Simulation summary

| Crystal | Space group | Theory | Compression modulus [GPa] |
|---|---|---|---|
| BiMnVO5 | P-1 | r2SCAN meta-GGA | 55 |
| lanthanum tritelluride | Cmcm | r2SCAN+rVV10 | 42 |
| Dy2Ho2Ir3 | I2_13 | r2SCAN meta-GGA | 107 |
| CaBe2N2 | P-3m1 | r2SCAN meta-GGA | 165 |